AgHoBaS₃ in C2/m, No. 12 | hybrid DFT (HSE06) (remark: 4f levels left out) | calculated energy gap 1.87 eV